| Formula | Space group | Case | Method | Remark | Result |
|---|---|---|---|---|---|
| MgCd2ZnO4 (magnesium cadmium zinc oxide) | Imma, #74 | Zn monovacancy | DD-RSH-CAM | further charges may be stable | ε(2+/2−) − Ev 1.12 eV; Ec − ε(2+/2−) 1.78 eV |
| tetragonal PbTiO3 | P4mm | interstitial Mo | r2SCAN with HSE06 band edges | further charges may be stable | ε(6+/5+) − Ev 0.80 eV; Ec − ε(6+/5+) 2.26 eV; ε(5+/4+) − Ev 0.89 eV; Ec − ε(5+/4+) 2.17 eV; ε(4+/2+) − Ev 1.74 eV; Ec − ε(4+/2+) 1.32 eV |
| beta-Si3N4 | - | Mg atom occupying a Si lattice site complexed with a Mg atom occupying a Si lattice site | DFT-r2SCAN | - | ε(2−/3−) − Ev 1.49 eV |
| zircon-type HfSiO4 | - | O monovacancy | DFT-r2SCAN | some electrons of v_O(-3) may be the host's own | ε(2−/3−) − Ev 5.77 eV |
| CsTa3O12Se2 | P-3m1, #164 | W atom occupying a Ta lattice site, Wyckoff position 2d (1/3, 2/3, 0.3) | DFT-HSE06 | further charges may be stable | ε(+/2−) − Ev 3.47 eV; Ec − ε(+/2−) 0.68 eV |
| CdPdF6 (cadmium palladium fluoride) | R-3, #148 | O atom occupying a F lattice site | r2SCAN with HSE06 band edges | - | ε(+/0) − Ev 1.21 eV; Ec − ε(+/0) 2.88 eV; ε(0/−) − Ev 3.32 eV; Ec − ε(0/−) 0.76 eV |
| high-temperature clinoenstatite (MgSiO3) | C2/c | Li on Mg's site, site 4e at 0 0.74 0.25 | DD-RSH-CAM | further charges may be stable | ε(0/−) − Ev 2.98 eV; Ec − ε(0/−) 6.10 eV |
| Al2SiO5 | Pnnm, #58 | Si interstitial | DD-RSH-CAM | - | ε(0/−) − Ev 6.90 eV; Ec − ε(0/−) 2.50 eV; ε(−/2−) − Ev 7.58 eV; Ec − ε(−/2−) 1.82 eV; ε(2−/3−) − Ev 8.71 eV; Ec − ε(2−/3−) 0.68 eV |